crystal; space group; system; functional; result
monoclinic CuBrCl; P21/m, No. 11; -; rVV10; "N(E) within ~0.2 eV of EF 0.712 states/eV per atom; degree of spin polarisation around EF -0.77 %; arithmetic mean of the Voigt and Reuss shear moduli 8.80 GPa; Young's modulus (Voigt–Reuss–Hill average) 23.21 GPa; Poisson's ratio (Voigt–Reuss–Hill average) 0.319"
ZrNi5; Cmmm; +1.6% uniaxial strain along [010], other dimensions held; HSE06; "N(E) within ~0.2 eV of EF 0.398 states/eV per atom; strain energy per atom 2.385 meV per atom; uniaxial normal stress (compression negative) 3.927 GPa"